amorphous HfO2 surface bearing 6.7 OH groups per nm², tetrakis(dimethylamido)hafnium adsorbed on a full inhibitor layer of phenylphosphonic acid (bound by PhPO3H2 + OH* → PC6H5O3* + H* + H2O; 3.3 per nm²), 1.19 nm² cell, gas at 10 Pa by transition-state theory on rev-vdW-DF2//r2SCAN+rVV10 (remark: not checked against measurements; one patch of a glass that a learned potential made; with estimated vibrations) => log10 of the equilibrium fractional coverage by the intact molecule, ignoring reactions (250 °C) -8.1